Simulation summary

| formula | case | theory | closest nonbonded contact between adsorbate H and surface Ru [Å] |
|---|---|---|---|
| RuCpEt(CO)2 adsorbed on Ru(0001), with a full layer of H in fcc hollows | undissociated, 0.99 molecules/nm² | r2SCAN+rVV10 | 2.62 |